O vacancy with added H near the interface of nitrided SiO2 on the polar faces of 4H-SiC, nitrided a-SiO2 on 4H-SiC(000-1), C face, interface 2, 0.6 Å into the SiO2; hybrid DFT (HSE06) (remark: one site in one model; this method missed its lab check); isotropic 29Si hyperfine splitting constant of the atom bearing the most spin density, in the 0 charge state: -1054.7 MHz